DFT results

GeO5Sr3 (P4/ncc), absolute temperature 600 K; r2SCAN meta-GGA; frequency ω at which the normalized cumulative κL reaches 50%: 55 cm-1; frequency ω at which the normalized cumulative κL reaches 90%: 172 cm-1
FeLa4OS6 (Cm), absolute temperature 300 K; r2SCAN meta-GGA; a-axis lattice thermal conductivity of a single 100 nm grain: 0.62 W m-1 K-1; κL along b in a single 100 nm grain: 0.62 W m-1 K-1; phonon thermal conductivity in the c direction inside one 100 nm grain: 0.73 W m-1 K-1
Na2Li(NH2)3 (P42/m); r2SCAN meta-GGA (remark: without LO-TO splitting); highest optical phonon frequency at Γ: 3499 cm-1
P2S6Sr2 (P2_1/c), S 2p core electrons, reference: 2H-TaS2, in space group 194; r2SCAN meta-GGA; EB referred to the valence-band maximum (VBM): 160.79 eV; core-level ΔEb: -0.02 eV; core-level binding energy shift due to initial-state effects: -1.03 eV; BE shift due to core-hole screening: 1.01 eV
Na3O4Sb (P2/c); HSE06 hybrid DFT; optical dielectric constant: 2.91; index of refraction (n): 1.71; birefringence magnitude: 0.122; sub-bandgap reflectance: 0.068; electronic polarizability: 9.02 Å³ per formula unit
CdC6O4Cl2·3H2O (C2/c), hole transport; r2SCAN with spin–orbit coupling (remark: The undoped crystal's own electrons and holes change the coefficient by 10 μV/K or more up to 10¹⁸ per cm³ at 900 K, and the second set's often at heavier doping and lower temperature too. Those values hang on the gap, and on giving electrons and holes the same relaxation time. r2SCAN usually makes a gap too narrow. HSE06 gives these bands a gap of 2.11 eV; The holes are so heavy that they may hop rather than move in bands, which the calculation assumes); Seebeck coefficient at 600 K and a carrier concentration of 1e+18 cm⁻³: 752 μV K⁻¹; Seebeck coefficient at 600 K and a carrier concentration of 1e+19 cm⁻³: 554 μV K⁻¹; Seebeck coefficient at 600 K and a carrier concentration of 1e+20 cm⁻³: 355 μV K⁻¹; Seebeck coefficient at 600 K and a carrier concentration of 1e+21 cm⁻³: 153 μV K⁻¹
O2RbSc (R-3m), hole transport; r2SCAN with spin–orbit coupling; Seebeck coefficient at 300 K and a carrier concentration of 1e+18 cm⁻³: 767 μV K⁻¹; Seebeck coefficient at 300 K and a carrier concentration of 1e+19 cm⁻³: 568 μV K⁻¹; Seebeck coefficient at 300 K and a carrier concentration of 1e+20 cm⁻³: 372 μV K⁻¹; Seebeck coefficient at 300 K and a carrier concentration of 1e+21 cm⁻³: 188 μV K⁻¹
CaMoN3 (C2/m); HSE06 with spin–orbit coupling; intrinsic electrical conductivity in the most conductive direction divided by the relaxation time at 900 K: 0.00092 ×10¹⁸ per Ω m s; undoped conductivity-to-relaxation-time ratio in the second most conductive principal direction at 900 K: 0.00076 ×10¹⁸ per Ω m s; relaxation-time-normalized conductivity at 900 K (undoped, third-highest principal value): 9.8e-05 ×10¹⁸ per Ω m s
SnS (P-1), at 300 K; r2SCAN+rVV10; a-axis lattice thermal conductivity of a single 100 nm grain: 1.5 W m-1 K-1; κL along b in a single 100 nm grain: 1.0 W m-1 K-1; phonon thermal conductivity in the c direction inside one 100 nm grain: 0.67 W m-1 K-1
BaF12P2 (P1); r2SCAN meta-GGA (remark: signs depend on the cell's orientation); NLO coefficient d22: 0.41 pm/V; NLO coefficient d16: -0.32 pm/V; NLO coefficient d14: -0.17 pm/V; NLO coefficient d23: -0.04 pm/V; NLO coefficient d31: -0.01 pm/V; NLO coefficient d33: 0.01 pm/V
TcH3C2O2Cl2 (P-1); r2SCAN+rVV10 and HSE06; largest ωLO among the polar modes: 3158 cm-1
Ba2LaMnSe5 (Cmc2_1), absolute temperature 300 K; r2SCAN+rVV10; lattice component of thermal conductivity (κl): 1.1 W m-1 K-1; isotopically pure κph: 1.1 W m-1 K-1; phonon thermal conductivity κph in grains of size 100 nm: 0.89 W m-1 K-1; thermal diffusivity due to phonons: 0.81 mm²/s; constant-volume heat capacity: 1.33 MJ/(m³ K); heat-capacity-weighted mean anharmonic linewidth relative to frequency (%): 2.4